DFT results

When the gas-phase dissociative ionization e⁻ + GeMe2Cl → GeMe2⁺ + Cl + 2 e⁻ is calculated with B2GP-PLYP-D3(BJ)//ωB97X-D3(BJ) (remark: not checked against measurements), the 0 K thermochemical threshold energy is 10.95 eV.
We ran B2GP-PLYP-D3(BJ)//ωB97X-D3(BJ) on the dissociative (e,2e) reaction of gas-phase SiH(NH$_2$)$_2$ leading to neutral Si(NH$_2$)$_2$ and the H⁺ ion (remark: not checked against measurements) and found that its 0 K thermochemical threshold energy is 15.27 eV.
When the gas-phase dissociative electron attachment e⁻ + PCl2(OSiMe3) → PCl(OSiMe3)⁻ + Cl is calculated with B2GP-PLYP-D3(BJ)//ωB97X-D3(BJ) (remark: not checked against measurements), the 0 K thermochemical threshold energy is 2.52 eV.
When the gas-phase dissociative ionization e⁻ + SiH2F(NsBu2) → SiH2(NsBu2) + F⁺ + 2 e⁻ is calculated with r2SCAN-D4//ωB97X-D3(BJ) (remark: not checked against measurements), the 0 K thermochemical threshold energy is 24.01 eV.
We ran ωB97M-V//ωB97X-D3(BJ) on the gas-phase dissociative ionization e⁻ + CoCp(N2) → CoCp⁺ + N2 + 2 e⁻ (remark: not checked against measurements) and found that its 0 K thermochemical threshold energy is 7.61 eV.
When the gas-phase dissociative electron attachment e⁻ + Sc(NH2)3 → Sc(NH2)2 + NH2⁻ is calculated with PBE0-D3(BJ)//ωB97X-D3(BJ) (remark: not checked against measurements), the 0 K thermochemical threshold energy is 3.68 eV.
When dissociative ionization of gaseous ZrCl(NH$_2$) to ZrCl⁺ + NH$_2$ + 2e⁻ by electron impact is calculated with CCSD(T)//ωB97X-D3(BJ) (remark: not checked against measurements; a ground state's spin is unsure), the 0 K thermochemical threshold energy is 11.06 eV.
When the dissociative (e,2e) reaction of gas-phase WO$_2$Br leading to neutral WOBr and the O⁺ ion is calculated with ωB97M-V//ωB97X-D3(BJ) (remark: not checked against measurements), the 0 K thermochemical threshold energy is 20.76 eV.
When the gas-phase dissociative electron attachment e⁻ + Mo(MeCp)(CO)2(NO) → Mo(CO)2(NO) + MeCp⁻ is calculated with r2SCAN-D4//ωB97X-D3(BJ) (remark: not checked against measurements; the double hybrid and the other functionals disagree), the 0 K thermochemical threshold energy is 3.26 eV.
When the gas-phase dissociative ionization e⁻ + Al(CF3) → Al + CF3⁺ + 2 e⁻ is calculated with CCSD(T)//ωB97X-D3(BJ) (remark: not checked against measurements), the 0 K thermochemical threshold energy is 12.13 eV.
We ran B2GP-PLYP-D3(BJ)//ωB97X-D3(BJ) on the gas-phase dissociative electron attachment e⁻ + Rh(hfac)(CO)2 → Rh(hfac)(CO)⁻ + CO (hfac: hexafluoroacetylacetonato) (remark: not checked against measurements) and found that its 0 K thermochemical threshold energy is -0.17 eV.
When the gas-phase dissociative ionization e⁻ + HfF4(NHMe2) → HfF4⁺ + HNMe2 + 2 e⁻ is calculated with B2GP-PLYP-D3(BJ)//ωB97X-D3(BJ) (remark: not checked against measurements), the 0 K thermochemical threshold energy is 15.53 eV.